First-principles data

Compound, Symmetry, Functional, Arithmetic mean of the Voigt and Reuss shear moduli [GPa], Young's modulus E in the Hill approximation [GPa]
monoclinic ordered CGe0.6Si0.4, Cm, PET-MAD-S 1.6 (machine-learned potential), 151.7, 357.4